Simulation summary

[DFT-LDA] monoclinic lanthanum tantalate, neutral V_O center (site 4 of 4), 24-atom supercell, elemental reference states (remark: doubtful: it includes the strain energy of another functional's geometry): E_form = 6.94 eV